Relaxed structures from a DFT study of Co substituting for Al at the coincidence interface of RuAl(110) with O-terminated α-quartz SiO2(0001)

They can include metastable forms and reference structures, such as a clean host or a free molecule. Learned potentials proposed many of the starting structures, and made any amorphous part.

A slab (Al65CoO72Ru66Si30, net moment 0.2 μB), relaxed in r2SCAN with the first 38 atoms held:
234
Lattice="0 8.4365 0 -14.9137 0 0 0 0 36.77" pbc="T T F"
Si -7.204 1.386 15.148
Si -12.244 1.448 15.185
Si -4.684 5.603 15.159
Si -9.737 5.685 15.162
Si -14.626 5.866 15.25
Si -2.287 1.564 15.309
O -5.94 1.934 15.997
O -3.353 5.96 16.013
O -13.342 0.714 16.137
O -10.944 1.733 16.104
O -10.786 4.905 16.141
O -5.75 5.009 16.231
O -13.321 6.007 16.181
O -8.534 6.11 16.173
O -8.107 0.61 16.287
O -1.005 1.626 16.315
O -3.445 1.168 16.419
O -0.766 5.387 16.441
Al -2.356 5.418 17.439
Al -5.171 1.172 17.478
Al -14.395 1.254 17.497
Ru -10.044 3.383 17.598
Ru -6.549 3.363 17.613
Al -11.093 0.989 17.743
Al -8.234 5.227 17.739
Al -11.251 5.661 17.727
Ru -9.485 7.542 17.656
Ru -12.856 7.611 17.681
Ru -3.693 7.573 17.708
Al -8.305 1.555 17.815
Ru -0.801 3.388 17.809
Al -14.129 5.356 17.78
Ru -6.838 7.683 17.772
Al -2.236 1.227 17.909
Ru -3.743 3.349 17.896
Al -5.337 5.646 17.859
Ru -0.823 7.485 17.901
Ru -12.723 3.238 17.984
O -13.852 2.838 6.516
O -3.941 2.79 6.52
O -1.364 6.989 6.505
O -8.908 2.72 6.586
O -11.407 6.955 6.597
O -6.419 6.984 6.592
O -14.808 1.983 7.497
O -4.862 2.013 7.595
O -12.311 6.102 7.625
O -2.321 6.217 7.551
O -9.785 1.904 7.669
O -7.322 6.194 7.673
Si -13.894 3.189 8.094
Si -8.885 3.176 8.137
Si -3.904 3.239 8.072
Si -6.386 7.439 8.143
Si -1.371 7.437 8.057
Si -11.425 7.354 8.165
O -2.024 0.366 8.55
O -9.603 4.503 8.648
O -4.53 4.609 8.582
O -12.162 0.229 8.694
O -7.047 0.357 8.651
O -14.597 4.506 8.655
O -2.671 2.876 9.045
O -12.681 2.799 9.082
O -7.62 2.885 9.101
O -10.179 7.028 9.141
O -5.139 7.108 9.112
O -0.158 7.074 9.058
Si -2.125 1.498 9.686
Si -14.579 5.692 9.74
Si -4.608 5.717 9.746
Si -12.166 1.428 9.769
Si -7.103 1.506 9.776
Si -9.632 5.644 9.784
O -10.678 1.66 10.346
O -13.098 5.897 10.349
O -0.686 1.807 10.356
O -8.163 5.87 10.413
O -3.164 5.987 10.425
O -5.652 1.749 10.45
O -3.145 0.978 10.831
O -8.156 1.051 10.916
O -5.642 5.191 10.875
O -13.168 1.052 10.992
O -10.643 5.183 10.966
O -0.664 5.326 10.961
Si -4.582 1.187 11.531
Si -9.639 1.252 11.516
Si -7.1 5.387 11.538
Si -14.644 1.339 11.579
Si -12.116 5.461 11.561
Si -2.138 5.508 11.582
O -5.074 8.215 12.142
O -0.335 0.001 12.245
O -7.546 3.987 12.212
O -2.606 4.081 12.176
O -10.072 8.299 12.213
O -12.646 4.135 12.306
O -9.653 2.457 12.591
O -12.094 6.668 12.632
O -4.42 2.253 12.74
O -14.619 2.487 12.719
O -7.03 6.534 12.672
O -2.111 6.602 12.781
Si -8.616 3.459 13.312
Si -3.534 3.455 13.337
Si -6.039 7.633 13.307
Si -11.106 7.739 13.32
Si -13.642 3.555 13.438
Si -1.216 7.783 13.425
O -6.902 0.408 13.913
O -11.974 0.524 13.895
O -4.506 4.581 13.928
O -9.375 4.741 13.912
O -14.522 4.74 14.098
O -2.161 0.431 14.164
O -7.92 2.687 14.529
O -5.181 6.995 14.502
O -10.321 7.053 14.541
O -12.827 2.853 14.633
O -2.597 2.951 14.567
O -0.221 7.22 14.566
Ru -12.733 1.354 19.649
Ru -6.72 1.248 19.7
Ru -3.726 5.445 19.715
Ru -9.726 5.491 19.735
Ru -0.829 5.542 19.743
Ru -0.732 1.233 19.795
Ru -9.742 1.26 19.774
Ru -3.821 1.291 19.784
Al -8.244 3.376 19.761
Al -5.324 3.401 19.849
Ru -12.7 5.44 19.76
Ru -6.781 5.499 19.775
Al -11.221 7.583 19.752
Al -5.239 7.585 19.801
Al -14.32 3.422 19.933
Al -11.106 3.402 19.914
Al -2.23 3.352 19.896
Al -14.137 7.593 19.856
Al -8.261 7.599 19.856
Al -2.345 7.637 19.882
Al -8.218 1.249 21.865
Al -14.184 1.266 21.916
Al -11.239 1.278 21.89
Al -5.286 1.276 21.91
Al -2.28 1.256 21.894
Ru -12.715 3.38 21.931
Ru -9.695 3.365 21.94
Ru -6.773 3.383 21.9
Ru -3.776 3.369 21.926
Al -14.217 5.489 21.895
Al -11.204 5.476 21.898
Al -8.263 5.504 21.893
Al -5.243 5.474 21.873
Al -2.287 5.492 21.913
Ru -12.691 7.591 21.897
Ru -9.752 7.602 21.905
Ru -6.739 7.588 21.917
Ru -3.791 7.595 21.922
Ru -0.777 7.592 21.914
Ru -0.798 3.373 21.981
Ru -12.715 1.247 24.027
Ru -9.723 1.281 24.012
Ru -6.766 1.259 24.011
Ru -3.767 1.255 24.012
Ru -0.787 1.266 24.016
Al -11.235 3.374 24.024
Al -8.213 3.377 24.042
Al -5.275 3.372 24.019
Ru -12.72 5.499 24.02
Ru -9.726 5.467 24.027
Ru -6.752 5.491 23.998
Ru -3.776 5.495 24.016
Ru -0.784 5.483 24.017
Al -14.216 7.592 24.02
Al -11.208 7.592 24.027
Al -8.277 7.59 24.016
Al -5.262 7.596 24.034
Al -2.259 7.591 24.021
Al -14.177 3.373 24.062
Al -2.301 3.375 24.06
Al -11.212 1.261 26.041
Al -11.223 5.487 26.042
Al -8.232 1.237 26.089
Al -14.229 1.294 26.098
Al -5.275 1.275 26.08
Al -2.267 1.262 26.105
Ru -3.801 3.375 26.139
Al -14.225 5.454 26.098
Al -8.222 5.513 26.086
Al -5.28 5.475 26.084
Al -2.268 5.487 26.106
Ru -6.757 7.595 26.131
Ru -3.767 7.592 26.15
Ru -9.677 3.376 26.24
Ru -6.809 3.374 26.193
Ru -0.787 3.374 26.156
Ru -12.769 7.594 26.235
Ru -9.81 7.59 26.25
Ru -0.724 7.592 26.194
Ru -12.62 3.373 26.252
Ru -9.762 1.193 28.147
Ru -12.665 1.339 28.14
Ru -12.667 5.411 28.142
Ru -9.762 5.555 28.144
Co -5.273 7.592 28.139
Ru -6.724 1.278 28.232
Ru -3.811 1.251 28.213
Al -14.311 3.374 28.241
Al -5.292 3.375 28.241
Al -2.313 3.374 28.17
Ru -6.724 5.47 28.235
Ru -3.81 5.496 28.216
Al -2.279 7.591 28.174
Ru -0.797 1.245 28.285
Ru -0.795 5.502 28.283
Al -8.098 7.592 28.255
Ru -8.346 3.374 28.436
Ru -14.058 7.592 28.443
Ru -10.944 3.375 28.482
Ru -11.482 7.592 28.477
Al -5.266 0.536 30.128
Al -2.385 1.249 30.11
Al -8.274 1.301 30.144
Al -8.275 5.448 30.144
Al -2.379 5.492 30.111
Al -5.268 6.214 30.128
Al -14.101 1.163 30.161
Ru -12.754 3.372 30.21
Al -14.103 5.578 30.161
Ru -9.699 7.592 30.213
Al -11.208 1.275 30.272
Al -11.209 5.472 30.271

A slab (Al65CoO72Ru66Si30, net moment 0.5 μB), relaxed in r2SCAN with the first 38 atoms held:
234
Lattice="0 8.4365 0 -14.9137 0 0 0 0 36.77" pbc="T T F"
Si -7.204 1.386 15.148
Si -12.244 1.448 15.185
Si -4.684 5.603 15.159
Si -9.737 5.685 15.162
Si -14.626 5.866 15.25
Si -2.287 1.564 15.309
O -5.94 1.934 15.997
O -3.353 5.96 16.013
O -13.342 0.714 16.137
O -10.944 1.733 16.104
O -10.786 4.905 16.141
O -5.75 5.009 16.231
O -13.321 6.007 16.181
O -8.534 6.11 16.173
O -8.107 0.61 16.287
O -1.005 1.626 16.315
O -3.445 1.168 16.419
O -0.766 5.387 16.441
Al -2.356 5.418 17.439
Al -5.171 1.172 17.478
Al -14.395 1.254 17.497
Ru -10.044 3.383 17.598
Ru -6.549 3.363 17.613
Al -11.093 0.989 17.743
Al -8.234 5.227 17.739
Al -11.251 5.661 17.727
Ru -9.485 7.542 17.656
Ru -12.856 7.611 17.681
Ru -3.693 7.573 17.708
Al -8.305 1.555 17.815
Ru -0.801 3.388 17.809
Al -14.129 5.356 17.78
Ru -6.838 7.683 17.772
Al -2.236 1.227 17.909
Ru -3.743 3.349 17.896
Al -5.337 5.646 17.859
Ru -0.823 7.485 17.901
Ru -12.723 3.238 17.984
O -13.851 2.838 6.516
O -3.94 2.79 6.52
O -1.363 6.989 6.505
O -8.907 2.72 6.586
O -11.407 6.955 6.597
O -6.419 6.984 6.592
O -14.807 1.983 7.497
O -4.861 2.014 7.595
O -12.311 6.102 7.625
O -2.321 6.217 7.551
O -9.785 1.904 7.669
O -7.321 6.194 7.673
Si -13.894 3.189 8.094
Si -8.885 3.176 8.137
Si -3.903 3.239 8.072
Si -6.386 7.439 8.143
Si -1.37 7.437 8.057
Si -11.424 7.354 8.165
O -2.024 0.366 8.549
O -9.603 4.502 8.648
O -4.53 4.609 8.582
O -12.162 0.229 8.694
O -7.047 0.356 8.651
O -14.597 4.505 8.655
O -2.671 2.876 9.045
O -12.681 2.799 9.082
O -7.62 2.885 9.1
O -10.179 7.028 9.141
O -5.139 7.108 9.112
O -0.158 7.074 9.058
Si -2.125 1.498 9.686
Si -14.579 5.692 9.74
Si -4.608 5.717 9.746
Si -12.166 1.428 9.768
Si -7.102 1.506 9.776
Si -9.632 5.644 9.783
O -10.678 1.659 10.346
O -13.098 5.897 10.349
O -0.686 1.807 10.356
O -8.163 5.87 10.413
O -3.164 5.987 10.425
O -5.651 1.749 10.45
O -3.145 0.978 10.831
O -8.156 1.051 10.916
O -5.642 5.191 10.875
O -13.168 1.052 10.992
O -10.643 5.183 10.966
O -0.664 5.326 10.96
Si -4.581 1.187 11.531
Si -9.639 1.252 11.516
Si -7.1 5.387 11.538
Si -14.644 1.339 11.579
Si -12.116 5.462 11.561
Si -2.138 5.508 11.582
O -5.073 8.215 12.142
O -0.334 0.001 12.245
O -7.546 3.987 12.212
O -2.606 4.081 12.176
O -10.071 8.3 12.213
O -12.645 4.135 12.306
O -9.653 2.457 12.591
O -12.093 6.668 12.631
O -4.419 2.253 12.74
O -14.618 2.487 12.718
O -7.03 6.535 12.672
O -2.111 6.603 12.781
Si -8.616 3.459 13.312
Si -3.534 3.455 13.337
Si -6.039 7.633 13.307
Si -11.106 7.739 13.32
Si -13.642 3.555 13.438
Si -1.216 7.783 13.425
O -6.902 0.408 13.913
O -11.974 0.524 13.895
O -4.506 4.581 13.928
O -9.375 4.741 13.912
O -14.522 4.74 14.098
O -2.161 0.431 14.164
O -7.92 2.687 14.529
O -5.181 6.995 14.503
O -10.321 7.053 14.541
O -12.827 2.853 14.633
O -2.597 2.951 14.567
O -0.221 7.22 14.565
Ru -12.731 1.353 19.648
Ru -6.721 1.248 19.701
Ru -3.727 5.443 19.715
Ru -9.724 5.491 19.738
Ru -0.83 5.542 19.742
Ru -0.733 1.231 19.794
Ru -9.74 1.259 19.777
Ru -3.823 1.291 19.784
Al -8.245 3.375 19.761
Al -5.328 3.4 19.848
Ru -12.698 5.441 19.759
Ru -6.783 5.498 19.777
Al -11.219 7.582 19.754
Al -5.241 7.584 19.803
Al -14.318 3.422 19.93
Al -11.104 3.401 19.913
Al -2.23 3.352 19.894
Al -14.136 7.592 19.855
Al -8.261 7.598 19.859
Al -2.348 7.636 19.88
Al -8.216 1.249 21.875
Al -14.179 1.265 21.909
Al -11.236 1.277 21.893
Al -5.295 1.275 21.911
Al -2.285 1.257 21.891
Ru -12.709 3.38 21.926
Ru -9.696 3.365 21.942
Ru -6.779 3.383 21.899
Ru -3.781 3.369 21.918
Al -14.215 5.49 21.891
Al -11.202 5.477 21.899
Al -8.259 5.503 21.903
Al -5.251 5.476 21.874
Al -2.292 5.49 21.913
Ru -12.69 7.59 21.896
Ru -9.746 7.602 21.912
Ru -6.742 7.587 21.925
Ru -3.794 7.594 21.925
Ru -0.78 7.592 21.911
Ru -0.797 3.372 21.971
Ru -12.715 1.243 24.025
Ru -9.722 1.278 24.023
Ru -6.763 1.264 24.026
Ru -3.777 1.263 24.004
Ru -0.783 1.263 24.001
Al -14.163 3.373 24.039
Al -11.236 3.372 24.027
Al -8.218 3.377 24.045
Al -5.292 3.37 24.011
Al -2.3 3.375 24.034
Ru -12.719 5.501 24.018
Ru -9.727 5.469 24.034
Ru -6.747 5.486 24.014
Ru -3.785 5.487 24.013
Ru -0.783 5.486 24.01
Al -14.218 7.591 24.017
Al -11.21 7.592 24.027
Al -8.262 7.59 24.041
Al -5.266 7.596 24.049
Al -2.27 7.589 24.021
Al -11.227 1.265 26.046
Al -11.237 5.481 26.045
Al -8.226 1.235 26.111
Al -14.227 1.288 26.092
Al -5.267 1.264 26.12
Al -2.267 1.255 26.071
Ru -3.814 3.376 26.098
Ru -0.764 3.375 26.107
Al -14.222 5.457 26.093
Al -8.222 5.517 26.096
Al -5.266 5.489 26.126
Al -2.277 5.492 26.095
Ru -3.741 7.596 26.131
Ru -9.684 3.376 26.246
Ru -6.819 3.374 26.202
Ru -12.773 7.591 26.238
Ru -6.753 7.596 26.161
Ru -0.728 7.591 26.194
Ru -12.63 3.369 26.254
Ru -9.829 7.591 26.252
Al -2.296 3.358 28.016
Ru -9.788 1.192 28.147
Ru -12.692 5.411 28.149
Ru -9.782 5.555 28.141
Ru -0.819 1.233 28.247
Ru -12.691 1.334 28.158
Al -14.325 3.366 28.234
Al -5.261 3.371 28.163
Al -8.142 7.599 28.246
Al -5.221 7.6 28.174
Ru -3.708 1.245 28.251
Ru -6.732 1.289 28.308
Ru -6.755 5.465 28.276
Ru -3.738 5.482 28.3
Ru -0.808 5.493 28.26
Al -2.247 7.579 28.258
Ru -14.093 7.599 28.444
Ru -10.964 3.376 28.491
Ru -8.394 3.37 28.451
Ru -11.5 7.589 28.476
Co -2.287 2.047 30.129
Al -5.243 5.462 30.133
Al -14.205 1.25 30.155
Al -5.122 1.329 30.152
Al -8.351 1.36 30.167
Ru -12.753 3.369 30.218
Al -2.234 4.79 30.182
Al -8.354 5.38 30.168
Al -14.157 5.519 30.153
Ru -9.695 7.591 30.216
Al -11.248 1.242 30.277
Al -11.242 5.499 30.271

A slab (Al65CoO72Ru66Si30, net moment 0.1 μB), relaxed in r2SCAN with the first 38 atoms held:
234
Lattice="0 8.4365 0 -14.9137 0 0 0 0 36.77" pbc="T T F"
Si -7.204 1.386 15.148
Si -12.244 1.448 15.185
Si -4.684 5.603 15.159
Si -9.737 5.685 15.162
Si -14.626 5.866 15.25
Si -2.287 1.564 15.309
O -5.94 1.934 15.997
O -3.353 5.96 16.013
O -13.342 0.714 16.137
O -10.944 1.733 16.104
O -10.786 4.905 16.141
O -5.75 5.009 16.231
O -13.321 6.007 16.181
O -8.534 6.11 16.173
O -8.107 0.61 16.287
O -1.005 1.626 16.315
O -3.445 1.168 16.419
O -0.766 5.387 16.441
Al -2.356 5.418 17.439
Al -5.171 1.172 17.478
Al -14.395 1.254 17.497
Ru -10.044 3.383 17.598
Ru -6.549 3.363 17.613
Al -11.093 0.989 17.743
Al -8.234 5.227 17.739
Al -11.251 5.661 17.727
Ru -9.485 7.542 17.656
Ru -12.856 7.611 17.681
Ru -3.693 7.573 17.708
Al -8.305 1.555 17.815
Ru -0.801 3.388 17.809
Al -14.129 5.356 17.78
Ru -6.838 7.683 17.772
Al -2.236 1.227 17.909
Ru -3.743 3.349 17.896
Al -5.337 5.646 17.859
Ru -0.823 7.485 17.901
Ru -12.723 3.238 17.984
O -13.851 2.838 6.516
O -3.94 2.79 6.52
O -1.364 6.989 6.505
O -8.907 2.72 6.586
O -11.407 6.955 6.597
O -6.419 6.984 6.592
O -14.807 1.983 7.496
O -4.861 2.014 7.595
O -12.311 6.102 7.625
O -2.321 6.217 7.552
O -9.784 1.904 7.669
O -7.321 6.194 7.673
Si -13.894 3.189 8.094
Si -8.885 3.176 8.137
Si -3.903 3.24 8.072
Si -6.386 7.439 8.143
Si -1.371 7.437 8.057
Si -11.424 7.354 8.165
O -2.025 0.366 8.55
O -9.603 4.503 8.648
O -4.53 4.609 8.582
O -12.162 0.229 8.693
O -7.048 0.356 8.652
O -14.597 4.506 8.654
O -2.67 2.877 9.045
O -12.681 2.799 9.082
O -7.62 2.885 9.1
O -10.179 7.028 9.141
O -5.139 7.108 9.113
O -0.158 7.075 9.058
Si -2.125 1.498 9.686
Si -14.579 5.693 9.74
Si -4.608 5.717 9.746
Si -12.166 1.428 9.769
Si -7.103 1.506 9.776
Si -9.632 5.644 9.783
O -10.678 1.66 10.346
O -13.098 5.897 10.349
O -0.685 1.807 10.356
O -8.163 5.87 10.413
O -3.164 5.987 10.425
O -5.651 1.749 10.45
O -3.145 0.979 10.832
O -8.156 1.052 10.916
O -5.643 5.191 10.874
O -13.168 1.052 10.992
O -10.643 5.183 10.966
O -0.664 5.325 10.96
Si -4.582 1.187 11.531
Si -9.639 1.252 11.516
Si -7.1 5.387 11.538
Si -14.644 1.339 11.579
Si -12.116 5.462 11.561
Si -2.138 5.507 11.582
O -5.073 8.215 12.143
O -0.335 0.001 12.245
O -7.546 3.987 12.211
O -2.606 4.08 12.176
O -10.072 8.299 12.213
O -12.646 4.135 12.306
O -9.653 2.457 12.591
O -12.093 6.668 12.632
O -4.42 2.253 12.74
O -14.619 2.487 12.718
O -7.029 6.534 12.672
O -2.111 6.602 12.781
Si -8.616 3.459 13.312
Si -3.534 3.455 13.337
Si -6.039 7.633 13.307
Si -11.106 7.739 13.321
Si -13.642 3.555 13.438
Si -1.216 7.783 13.425
O -6.902 0.408 13.913
O -11.974 0.524 13.894
O -4.506 4.581 13.928
O -9.375 4.741 13.912
O -14.522 4.74 14.098
O -2.16 0.431 14.164
O -7.92 2.687 14.529
O -5.181 6.995 14.503
O -10.321 7.054 14.541
O -12.827 2.853 14.633
O -2.597 2.951 14.567
O -0.221 7.22 14.565
Ru -12.731 1.353 19.647
Ru -6.721 1.247 19.701
Ru -3.726 5.441 19.714
Ru -9.724 5.491 19.737
Ru -0.831 5.541 19.742
Ru -0.734 1.233 19.794
Ru -9.74 1.259 19.776
Ru -3.823 1.292 19.784
Al -8.244 3.375 19.762
Al -5.327 3.4 19.85
Ru -12.698 5.44 19.758
Ru -6.782 5.498 19.777
Al -11.221 7.582 19.753
Al -5.24 7.584 19.804
Al -14.319 3.421 19.931
Al -11.104 3.401 19.913
Al -2.23 3.351 19.895
Al -14.137 7.593 19.855
Al -8.26 7.598 19.858
Al -2.347 7.636 19.881
Al -8.215 1.248 21.872
Al -14.18 1.265 21.908
Al -11.236 1.277 21.89
Al -5.292 1.275 21.91
Al -2.286 1.255 21.895
Ru -12.71 3.38 21.927
Ru -9.695 3.365 21.942
Ru -6.777 3.382 21.901
Ru -3.778 3.368 21.921
Al -14.214 5.489 21.888
Al -11.202 5.477 21.899
Al -8.259 5.503 21.9
Al -5.249 5.475 21.874
Al -2.293 5.492 21.914
Ru -12.691 7.591 21.895
Ru -9.747 7.601 21.909
Ru -6.741 7.587 21.925
Ru -3.793 7.594 21.927
Ru -0.78 7.592 21.913
Ru -0.799 3.372 21.974
Ru -12.715 1.244 24.022
Ru -9.723 1.278 24.018
Ru -6.762 1.264 24.02
Ru -3.776 1.272 24.013
Ru -0.783 1.27 24.006
Al -14.162 3.373 24.043
Al -11.237 3.373 24.028
Al -8.216 3.376 24.047
Al -5.287 3.371 24.02
Al -2.302 3.375 24.046
Ru -12.72 5.501 24.015
Ru -9.726 5.469 24.032
Ru -6.749 5.485 24.009
Ru -3.784 5.478 24.016
Ru -0.78 5.477 24.008
Al -14.219 7.592 24.014
Al -11.21 7.591 24.024
Al -8.263 7.59 24.036
Al -5.262 7.595 24.048
Al -2.272 7.59 24.019
Al -11.225 1.268 26.041
Al -11.236 5.48 26.042
Al -8.228 1.235 26.102
Al -14.225 1.292 26.085
Al -5.272 1.267 26.106
Al -2.264 1.254 26.081
Ru -0.784 3.374 26.134
Al -14.221 5.454 26.085
Al -8.218 5.513 26.099
Al -5.276 5.481 26.109
Al -2.265 5.493 26.081
Ru -3.743 7.592 26.134
Ru -9.682 3.376 26.242
Ru -6.81 3.373 26.201
Ru -3.778 3.374 26.155
Ru -12.774 7.593 26.233
Ru -9.828 7.59 26.247
Ru -6.755 7.594 26.153
Ru -0.725 7.591 26.186
Ru -12.638 3.372 26.255
Ru -9.787 1.193 28.142
Ru -12.69 1.338 28.144
Co -2.267 3.374 28.139
Ru -12.69 5.41 28.146
Ru -9.786 5.554 28.139
Ru -3.728 1.277 28.215
Ru -0.814 1.251 28.23
Al -5.26 3.374 28.184
Ru -3.728 5.47 28.215
Ru -0.814 5.497 28.23
Al -8.143 7.592 28.239
Al -5.226 7.592 28.167
Al -2.246 7.592 28.231
Ru -6.743 1.284 28.287
Al -14.355 3.374 28.257
Ru -6.742 5.465 28.288
Ru -8.39 3.374 28.45
Ru -14.103 7.592 28.43
Ru -10.965 3.375 28.488
Ru -11.504 7.592 28.471
Al -14.179 1.227 30.141
Al -5.154 1.269 30.113
Al -2.269 1.994 30.128
Al -2.267 4.751 30.127
Al -14.181 5.515 30.142
Al -5.154 5.476 30.113
Al -8.353 1.367 30.163
Ru -12.751 3.373 30.214
Al -8.355 5.382 30.161
Ru -9.697 7.592 30.209
Al -11.247 1.244 30.272
Al -11.246 5.502 30.271
